Computed values

delta-WN (space group P6̄m2, #187), +1.5% biaxial strain parallel to (0001)
functional: PET-MAD-S 1.6 (machine-learned potential)
energy relative to the unstrained cell: 7.189 meV/atom
mean in-plane stress, positive in tension: 7.270 GPa

orthorhombic NiAuSn₈ (space group C222, #21), uniaxial [001] strain of +4.5%, laterally clamped
functional: DFT-PBE
remark: doubtful
energy relative to the unstrained cell: 14.22 meV/atom

CdTe, -0.5% axial strain in the [111] direction
functional: DFT-PBE
energy relative to the unstrained cell: 0.129 meV/atom
uniaxial stress, positive in tension: -0.224 GPa

rhombohedral Cd₇S₅Se₂ (space group R3m, #160), uniaxial [11̄00] strain of +2%, laterally clamped
functional: PET-MAD-S 1.6+D3(BJ) (machine-learned potential)
energy relative to the unstrained cell: 2.646 meV/atom
uniaxial stress, positive in tension: 1.651 GPa

tetragonal WMo₄ (space group I4/m, #87), +1.5% biaxial strain parallel to (100)
functional: EAM (force field)
energy relative to the unstrained cell: 10.54 meV/atom
mean in-plane stress, positive in tension: 6.987 GPa

Heusler TiFe₂Sn (space group Fm3̄m, #225), -0.8% biaxial strain parallel to (001)
functional: PET-OMat-S (machine-learned potential)
energy relative to the unstrained cell: 1.904 meV/atom
mean in-plane stress, positive in tension: -2.767 GPa

rhombohedral SnSiGe₂ (space group R3m, #160), uniaxial [0001] strain of +1.6%, laterally clamped
functional: PET-MAD-S 1.6 (machine-learned potential)
energy relative to the unstrained cell: 2.396 meV/atom
uniaxial stress, positive in tension: 1.895 GPa

tetragonal Sr₂HfTiO₆ (space group P4/mmm, #123), (001) biaxial strain, ε_∥ = +3%, ε_⊥ = 0
functional: MACE-MPA-0 (machine-learned potential)
energy relative to the unstrained cell: 27.73 meV/atom
mean in-plane stress, positive in tension: 10.37 GPa

trigonal Ti₃CN₂ (space group P3̄m1, #164), (112̄0) biaxial strain, ε_∥ = +1.5%, ε_⊥ = 0
functional: PET-OMAD-S (machine-learned potential)
energy relative to the unstrained cell: 8.167 meV/atom
mean in-plane stress, positive in tension: 8.707 GPa

cubic Cs₂SiF₆ (space group Fm3̄m, #225), +2% axial strain in the [111] direction
functional: DFT-PBEsol
energy relative to the unstrained cell: 0.457 meV/atom
uniaxial stress, positive in tension: 0.365 GPa

monoclinic In₂GaAl₃N₆ (space group Cm, #8), -1.5% biaxial strain parallel to (001)
functional: PET-OMat-S (machine-learned potential)
energy relative to the unstrained cell: 5.310 meV/atom
mean in-plane stress, positive in tension: -4.663 GPa

monoclinic B₂NP (space group Cm, #8), -1.2% axial strain in the [001] direction
functional: r²SCAN+rVV10
energy relative to the unstrained cell: 2.023 meV/atom
uniaxial stress, positive in tension: -5.273 GPa

Au7Cu3 (space group C2), +3% biaxial strain in the (100) plane, other dimensions held
functional: DFT-PBE
remark: doubtful
energy relative to the unstrained cell: 23.15 meV/atom

orthorhombic TiVGe₄ (space group F222, #22), -1.6% axial strain in the [100] direction
functional: PET-MAD-S 1.6 (machine-learned potential)
energy relative to the unstrained cell: 2.032 meV/atom
uniaxial stress, positive in tension: -2.824 GPa

InN, -1.2% biaxial strain parallel to (0001)
functional: GFN1-xTB (tight binding)
energy relative to the unstrained cell: 2.089 meV/atom
mean in-plane stress, positive in tension: -1.637 GPa

rhombohedral InBi₃Te₃ (space group R3m, #160), +1% biaxial strain parallel to (0001)
functional: PBE+D3(BJ)
energy relative to the unstrained cell: 0.674 meV/atom
mean in-plane stress, positive in tension: 0.282 GPa

Pb2HfZrO6 (space group R3m), -1.2% biaxial strain in the (11-20) plane
functional: SevenNet-l3i5+D3(BJ) (machine-learned potential)
energy relative to the unstrained cell: 3.014 meV/atom
mean in-plane stress, positive in tension: -2.802 GPa

trigonal InGaAl₂Sb₄ (space group P3m1, #156), (0001) biaxial strain, ε_∥ = -3%, ε_⊥ = 0
functional: DFT-PBEsol
remark: doubtful
energy relative to the unstrained cell: 22.14 meV/atom

rhombohedral Zn₂SnGeO₆ (space group R3, #146), +2.4% biaxial strain parallel to (0001)
functional: PET-OMat-S (machine-learned potential)
energy relative to the unstrained cell: 14.16 meV/atom
mean in-plane stress, positive in tension: 8.196 GPa

In2PAs (space group R3m), -3% biaxial strain in the (0001) plane
functional: DFT-PBEsol
energy relative to the unstrained cell: 20.07 meV/atom
mean in-plane stress, positive in tension: -4.119 GPa

Ta2GaC MAX phase (space group P63/mmc), +1% uniaxial strain along [0001], other dimensions held
functional: PET-MAD-S 1.6 (machine-learned potential)
energy relative to the unstrained cell: 1.257 meV/atom
uniaxial stress, positive in tension: 2.855 GPa

tetragonal TiCo₂Al (space group P4/mmm, #123), +2% biaxial strain parallel to (001)
functional: DFT-PBE
remark: doubtful
energy relative to the unstrained cell: 6.986 meV/atom

Ge2SiN4 (space group I-42d), -3% uniaxial strain along [100]
functional: MACE-MPA-0+D3(BJ) (machine-learned potential)
energy relative to the unstrained cell: 5.536 meV/atom
uniaxial stress, positive in tension: -5.186 GPa

InS (space group I4/mcm), +1.5% uniaxial strain along [110]
functional: PET-OMat-S (machine-learned potential)
energy relative to the unstrained cell: 0.464 meV/atom
uniaxial stress, positive in tension: 0.371 GPa

monoclinic Y₂ScIn₃N₆ (space group C2, #5), uniaxial [001] strain of +2.4%, laterally clamped
functional: DFT-PBEsol
energy relative to the unstrained cell: 6.927 meV/atom
uniaxial stress, positive in tension: 7.200 GPa

hexagonal Co₂Al₅ (space group P6₃/mmc, #194), -1.5% biaxial strain parallel to (0001)
functional: EAM (force field)
energy relative to the unstrained cell: 1.399 meV/atom
mean in-plane stress, positive in tension: -1.159 GPa

cubic In₄PAs₃ (space group P4̄3m, #215), uniaxial [111] strain of +1.6%, laterally clamped
functional: MS2
energy relative to the unstrained cell: 2.405 meV/atom
uniaxial stress, positive in tension: 1.770 GPa

monoclinic Zr₂TaTiSi₄ (space group Pm, #6), +3% axial strain in the [100] direction
functional: PET-OMat-S (machine-learned potential)
energy relative to the unstrained cell: 10.94 meV/atom
uniaxial stress, positive in tension: 6.867 GPa

fluorite ThO₂, +2% biaxial strain parallel to (001)
functional: SevenNet-l3i5 (machine-learned potential)
energy relative to the unstrained cell: 14.24 meV/atom
mean in-plane stress, positive in tension: 7.558 GPa

tetragonal AlGaAs₂ (space group P4̄m2, #115), (001) biaxial strain, ε_∥ = +1.6%, ε_⊥ = 0
functional: DFT-PBEsol
energy relative to the unstrained cell: 5.441 meV/atom
mean in-plane stress, positive in tension: 2.403 GPa

trigonal In₂Ga₂SSe₃ (space group P3m1, #156), +3% biaxial strain parallel to (0001)
functional: PET-OMat-S+D3(BJ) (machine-learned potential)
energy relative to the unstrained cell: 12.88 meV/atom
mean in-plane stress, positive in tension: 2.509 GPa

SrSbP (space group P4/nmm), +1.6% biaxial strain in the (001) plane
functional: DFT-r2SCAN
energy relative to the unstrained cell: 5.348 meV/atom
mean in-plane stress, positive in tension: 1.814 GPa